DFT results

a-SiO2 (4.1 OH/nm²), reaction O-H* + SiH3(NiPr2) → O-SiH2(NiPr2)* + H2 (SiH3(NiPr2) = (diisopropylamino)silane), lateral cell area: 1.45 nm² | r2SCAN+rVV10 (remark: one patch of a glass that a learned potential made; the slab has a lower form) | partial charge of the reacting O atom at the transition state from Bader analysis -1.55 e | partial charge of the reacting Si atom at the transition state from Bader analysis 2.90 e
bare amorphous HfO2, etch step CCl4(g) → CCl3 (near the surface, with no covalent bond to it) + Cl (on 1 Hf), where the CCl3 is held as a cation (CCl4 breaking its C-Cl bond), 1.19 nm² cell | r2SCAN+rVV10 (remark: one patch of a glass that a learned potential made) | TS Bader partial charge on the reacting O atom -1.34 e | TS Bader partial charge on the reacting Hf atom 2.68 e | TS Bader partial charge on the reacting C atom 0.48 e | TS Bader partial charge on the reacting Cl atom -0.60 e
a-Al2O3 (7.2 OH/nm²), reaction O-[C3H9Si]* + AlMe2(OiPr) → O-AlMe(OiPr)* + [C3H9Si]Me (AlMe2(OiPr) = isopropoxodimethylaluminium) at a full inhibitor layer of (dimethylamino)trimethylsilane (bound by SiMe3(NMe2) + H* → SiC3H9* + C2H7N; 2.7 per nm²), lateral cell area: 1.11 nm² | r2SCAN+rVV10 (remark: one patch of a glass that a learned potential made; the slab has a lower form) | partial charge of the reacting O atom at the transition state from Bader analysis -1.72 e | partial charge of the reacting Si atom at the transition state from Bader analysis 2.95 e | partial charge of the reacting Al atom at the transition state from Bader analysis 2.50 e | partial charge of the reacting C atom at the transition state from Bader analysis -0.77 e